According to r2SCAN+rVV10, the band of the O-H stretch of hydrogen-bonded OH bonded to Si (the higher in wavenumber of 2 such; one mode per cell) at the reacting site after the step O-H* + SiMe3(OEt) → O-SiMe2(OEt)* + CH4 on α-cristobalite SiO2(101) surface with 4.9 single silanol groups per nm² (A_cell = 1.6 nm²) (remark: not checked against measurements; the product may have lower forms) has an infrared band strength per cell for out-of-plane polarisation of 200 km/mol.